At the HSE06 ΔSCF on r2SCAN geometries level, a scandium-on-zirconium substitution paired with a tantalum-on-zirconium substitution (Sc_Zr–Ta_Zr) in monoclinic ZrO2 (space group P21/c) (charge 0, atom: Ta with 7 O at 1.94 to 2.24 Å, part of the defect) (remark: such values missed their lab check, which had only other elements; the frozen core may make Ta's shifts 10 to 20% too large) shows a Ta 4f XPS chemical shift vs. Ta on the Zr site (q = +1) of -0.25 eV.